Calculated properties

We ran Boltzmann equation in r²SCAN+U on NiTeO4 [P2_1/c, No. 14] and found that its share of the lattice thermal conductivity that is tunnelling between modes in r2SCAN+U at 300 K is 1.14 % and its mean width of the phonons, as a share of their frequency, in r2SCAN+U at 300 K is 0.9 %.